When a defect pair of an arsenic-on-gallium antisite defect and the hydrogen interstitial in zinc-blende gallium arsenide (space group F-43m, No. 216) (charge +1, atom: As with 1 H at 1.53 Å, 3 Ga at 2.45 to 2.46 Å and 1 As at 3.05 Å, 1.5 Å from the defect) is calculated with r²SCAN, the ground-state partial charge on arsenic from Bader analysis is -0.24 e and the Δq_Bader(As) relative to the pristine bulk is 0.43 e.

We ran r²SCAN on a defect pair of a substitutional arsenic impurity at the nitrogen site and a substitutional oxygen impurity at the nitrogen site in α-gallium nitride (charge +1, atom: As with 4 Ga at 2.25 to 2.27 Å, part of the defect) and found that its ground-state partial charge on arsenic from Bader analysis is -0.94 e.

When a defect pair of the gallium vacancy and the hydrogen interstitial in CuAu-type In0.5Ga0.5As (In and Ga in alternate (001) planes (the real alloy is mostly random), charge -2, atom: As with 1 Ga at 2.42 Å and 2 In at 2.60 Å, 2.3 Å from the defect) is calculated with r²SCAN, the ground-state partial charge on arsenic from Bader analysis is -0.57 e and the Δq_Bader(As) relative to the pristine bulk is 0.12 e.